First-principles data

Formula & System & Method & Remark & Result \\
\hline
V_O–N complex near the interface of SiO$_{2}$ with Si(001), model 2 & 0.8 Å deep in Si, measured from interface 1 & hybrid DFT (HSE06) & one site in one model; its depth differs with its charge & net spin moment of the cell at charge +1 0.00 μB; shortest bond length of the N atom, to Si, charge state +1 1.666 Å; intrinsic atomic orbital (IAO) partial charge of N in charge state +1 -1.06 e \\
interstitial Sb in 42% H a-SiC:H & q = -1, average of the lowest-energy sites of the cells & DFT (r2SCAN) & the glass is a bond-switching model & total magnetic moment 0.0 μB \\
Sb on Si's site near the interface of SiO2 on the polar faces of 4H-SiC & 1.3 Å into the 4H-SiC from interface 2, the C face, (000-1), of 4H-SiC against SiO2, at a site bonded to 4 C & hybrid DFT (HSE06) & one site in one model & net spin moment of the cell at charge 0 1 μB; shortest bond length of the Sb atom, to C, charge state 0 1.999 Å; intrinsic atomic orbital (IAO) partial charge of Sb in charge state 0 1.52 e; largest atomic Hirshfeld spin population, on C, charge state 0 0.39 μB \\
V_O + 2 H near the a-La$_{2}$O$_{3}$/a-SiO$_{2}$ interface & 0.5 Å deep in a-La$_{2}$O$_{3}$, measured from interface 1 & hybrid DFT (HSE06) & one site in one model; the passivant doesn't stay bonded at the defect & net spin moment of the cell at charge +4 0.00 μB \\
one NO molecule on free-standing graphene with a six-atom hole (one ring) whose 6 rim atoms are replaced by O & in its physisorption well on the way in & HSE06-D3(BJ) on r²SCAN+rVV10 geometries & - & total spin magnetic moment 1 μB \\
O vacancy with added S near the Al$_{2}$O$_{3}$/GaN(0001) interface & Al$_{2}$O$_{3}$/GaN interface #1 (Ga-polar, (0001)), 0.8 Å on the amorphous Al$_{2}$O$_{3}$ side & hybrid DFT (HSE06) & one site in one model & net spin moment of the cell at charge +2 0.00 μB; shortest bond length of the S atom, to O, charge state +2 1.584 Å; intrinsic atomic orbital (IAO) partial charge of S in charge state +2 0.45 e \\
regular Si-Si bond with added H and Cl near the interface of Si4O5N2 on Si(001) & 1.0 Å deep in Si, measured from interface 1 & hybrid DFT (HSE06) & one site in one model; its rebonding leaves an atom further out short of a bond; the defect moves or rebonds away from this site & net spin moment of the cell at charge -1 1 μB; largest atomic Hirshfeld spin population, on Si, charge state -1 0.48 μB \\
near-interface C_O plus F in an a-HfO$_{2}$/a-InGaZnO$_{4}$ stack & 6.1 Å deep in a-InGaZnO$_{4}$, measured from interface 1 & hybrid DFT (HSE06) & one site in one model & net spin moment of the cell at charge +3 0.00 μB \\